Simulation summary

compound, symmetry, case, method, remark, result
C₂Hf₃N₂Zr, C2/m, -, DFT (LDA), -, density of states within about 0.2 eV of the Fermi energy 0.239 states/eV per atom
intermetallic Sc₄FeGa(110) surface, C2/c, slab thickness = 12.5 Å, DFT-PBEsol, -, density of states within about 0.2 eV of the Fermi energy 1.139 states/eV per atom
intermetallic V₃W₃Mo₂, Immm, -, hybrid DFT (HSE06), -, density of states within about 0.2 eV of the Fermi energy 0.482 states/eV per atom
ScTa2Ru, Immm, -, MGGAC, -, density of states within about 0.2 eV of the Fermi energy 0.733 states/eV per atom; avg. Fermi velocity v_F 3.762 10⁵ m/s
intermetallic Sc₂RhPd, P4/mmm, -, DFT-PBEsol, -, density of states within about 0.2 eV of the Fermi energy 0.558 states/eV per atom; avg. Fermi velocity v_F 5.284 10⁵ m/s; G_VRH 44.89 GPa; Hill-averaged Young's modulus 121.3 GPa; elastic stiffness constant C11 187.9 GPa; elastic stiffness constant C12 104.3 GPa
BaPtZn3, I4mm, "(100) surface, 6.6 Å film", HSEsol+SOC, -, density of states within about 0.2 eV of the Fermi energy 0.337 states/eV per atom
intermetallic SrPtGa₃, Cmcm, -, hybrid DFT (HSE06), -, density of states within about 0.2 eV of the Fermi energy 0.241 states/eV per atom
intermetallic MgY₂Au, -, "(110) slab, roughly 8 angstroms thick", v2-sregTM, -, density of states within about 0.2 eV of the Fermi energy 1.043 states/eV per atom
SrCa3Zn2, P4mm, "(110) surface, 7.9 Å film", DFT-PBEsol, doubtful, density of states within about 0.2 eV of the Fermi energy 0.916 states/eV per atom
intermetallic Ag₃Cu, P4/nmm, -, hybrid DFT (HSE06), -, density of states within about 0.2 eV of the Fermi energy 0.227 states/eV per atom
intermetallic TiNb₅Mo₆(001) surface, Immm, slab thickness = 20.3 Å, hybrid DFT (HSE06), -, density of states within about 0.2 eV of the Fermi energy 0.724 states/eV per atom
intermetallic Hf₂CoAu(010) surface, P2₁/m, slab thickness = 8.3 Å, HISS, -, density of states within about 0.2 eV of the Fermi energy 0.529 states/eV per atom
intermetallic TaPd₅Al₄(110) surface, P4/mmm, slab thickness = 8.4 Å, optPBE-vdW, -, density of states within about 0.2 eV of the Fermi energy 0.504 states/eV per atom
intermetallic BaCaAu₂(110) surface, P4/mmm, slab thickness = 8.0 Å, hybrid DFT (HSE06), -, density of states within about 0.2 eV of the Fermi energy 0.591 states/eV per atom
cobalt aluminide(001) surface, P2₁3, slab thickness = 4.5 Å, DFT (r2SCAN), -, density of states within about 0.2 eV of the Fermi energy 0.624 states/eV per atom
intermetallic CrCo₂, Cmcm, -, hybrid DFT (HSE06), -, density of states within about 0.2 eV of the Fermi energy 0.629 states/eV per atom